Simulation summary

According to ωB97M-V//ωB97X-D3(BJ), gaseous CHI (name: iodomethylene) (remark: a ground state's spin is unsure) has a vertical ionization energy of 9.13 eV and an adiabatic ionization energy of 8.63 eV.

At the PBE0-D3(BJ)//ωB97X-D3(BJ) level, gaseous CH2NHMe (name: methylaminomethyl radical) (remark: not checked against measurements) shows a vertical ionization energy of 6.71 eV.

According to B2GP-PLYP-D3(BJ)//ωB97X-D3(BJ), gaseous InF (name: indium monofluoride) (remark: not checked against measurements) has a vertical ionization energy of 10.13 eV, an adiabatic ionization energy of 10.06 eV, a vertical electron affinity of 0.12 eV, an adiabatic electron affinity of 0.17 eV and an anion vertical detachment energy of 0.20 eV.

At the r²SCAN-D4//ωB97X-D3(BJ) level, gaseous MoOBr4 (name: tetrabromooxomolybdenum) (remark: not checked against measurements) shows a vertical ionization energy of 9.43 eV, an adiabatic ionization energy (the cation is rearranged) of 9.12 eV, a vertical electron affinity of 3.87 eV, an adiabatic electron affinity of 4.12 eV and an anion vertical detachment energy of 4.13 eV.

According to r²SCAN-D4//ωB97X-D3(BJ), gaseous TiCp2Me (name: bis(cyclopentadienyl)(methyl)titanium) (remark: not checked against measurements) has a vertical ionization energy of 6.18 eV, an adiabatic ionization energy of 6.17 eV, a vertical electron affinity of 0.17 eV, an adiabatic electron affinity of 0.39 eV and an anion vertical detachment energy of 0.40 eV.

According to CCSD(T)//ωB97X-D3(BJ), gaseous GeH2Et2 (name: diethylgermane) (remark: not checked against measurements) has a vertical ionization energy of 10.04 eV and an adiabatic ionization energy of 9.11 eV.

According to B2GP-PLYP-D3(BJ)//ωB97X-D3(BJ), gaseous WOI (name: iodooxotungsten) (remark: not checked against measurements) has a vertical ionization energy of 8.48 eV and an adiabatic ionization energy of 8.02 eV.

According to ωB97M-V//ωB97X-D3(BJ), gaseous Ga(OAc)3 (name: tris(acetato)gallium) (remark: not checked against measurements) has a vertical ionization energy of 10.76 eV, an adiabatic ionization energy (the cation is rearranged) of 9.54 eV, an adiabatic electron affinity (the anion is rearranged) of 0.45 eV and an anion vertical detachment energy (the anion is rearranged) of 3.31 eV.

At the PBE0-D3(BJ)//ωB97X-D3(BJ) level, gaseous Ir(CO)(PH3) (name: carbonyl(phosphine)iridium) (remark: not checked against measurements) shows a vertical ionization energy of 7.69 eV and an anion vertical detachment energy of 1.80 eV.

According to r²SCAN-D4//ωB97X-D3(BJ), gaseous Si(OH)2(OEt) (name: ethoxodihydroxosilicon) (remark: not checked against measurements) has a vertical ionization energy of 7.89 eV, an adiabatic ionization energy of 6.49 eV, a vertical electron affinity of 0.43 eV, an adiabatic electron affinity of 1.16 eV and an anion vertical detachment energy of 2.13 eV.

According to B2GP-PLYP-D3(BJ)//ωB97X-D3(BJ), gaseous GeMe (name: methylgermanium) (remark: not checked against measurements) has a vertical ionization energy of 7.02 eV, an adiabatic ionization energy of 6.95 eV, a vertical electron affinity of 0.68 eV, an adiabatic electron affinity of 0.75 eV and an anion vertical detachment energy of 0.79 eV.

According to r²SCAN-D4//ωB97X-D3(BJ), gaseous SnHBr (name: bromohydridotin) (remark: not checked against measurements) has a vertical ionization energy of 8.94 eV, an adiabatic ionization energy of 8.80 eV, a vertical electron affinity of 1.43 eV, an adiabatic electron affinity of 1.59 eV and an anion vertical detachment energy of 1.65 eV.